DFT results

r2SCAN meta-GGA run on F6FrTl5 (C2/m) finished: mean electron mass = 0.72 electron masses
r2SCAN meta-GGA run on AlAuHf4N2 (P-6m2) finished: quadrupole coupling size (N) = 0.218 MHz, highest NQR line (N) = 0.164 MHz
HSE06 hybrid DFT run on Bi2SnO5 (Pnma) finished: calculated least direct gap = 3.10 eV, calculated band gap with spin-orbit coupling = 2.28 eV, calculated least direct gap with spin-orbit coupling = 2.84 eV
HSE06 hybrid DFT run on B2BaBe2O6 (Fddd) finished: calculated band gap = 7.37 eV
r2SCAN meta-GGA run on Co3IrP4Y2 (P-4m2) finished: energy of formation = -1.03 eV per atom
r2SCAN+U run on Mn3Ni2O8 (Pmn2_1) finished: mean Bader basin volume (Ni) = 9.7 Å³, mean Bader basin volume (Mn) = 6.6 Å³, mean Bader basin volume (O) = 11.3 Å³
r2SCAN+rVV10 run on Cs2GeO2S (C2/m) finished: hole mass (along b) = 2.0 m_e, hole mass (at 9° from the normal to the bc plane) = 4.6 m_e, hole mass (at 9° from c) = 11 m_e
r2SCAN meta-GGA run on Ge4Mg4Sr3 (Immm) finished: mean Bader basin volume (Sr) = 20.2 Å³, mean Bader basin volume (Mg) = 8.0 Å³, mean Bader basin volume (Ge) = 43.5 Å³
r2SCAN meta-GGA run on CoLiSe3Ti (P2_1/m) finished: mean Bader charge (Li) = 0.90 e, mean Bader charge (Co) = 0.48 e, mean Bader charge (Ti) = 1.67 e, mean Bader charge (Se) = -1.02 e
r2SCAN+rVV10 shifted to the HSE06 gap run on PuHBr4 (P-1) finished: refractive index at long wavelengths = 1.83, electronic permittivity = 3.36, refractive index at 589 nm = 1.87, birefringence at long wavelengths = 0.163, birefringence at 589 nm = 0.176, Abbe number = 28
r2SCAN+rVV10 run on NiTe8Ti4 (C2/m) finished: mean Bader charge (Ni) = 0.20 e, mean Bader charge (Ti) = 1.45 e, mean Bader charge (Te) = -0.75 e
r2SCAN+rVV10 run on Au3FrK2Sb2 (R-3m) finished: mean Bader basin volume (Fr) = 42.2 Å³, mean Bader basin volume (K) = 21.7 Å³, mean Bader basin volume (Au) = 29.5 Å³, mean Bader basin volume (Sb) = 39.4 Å³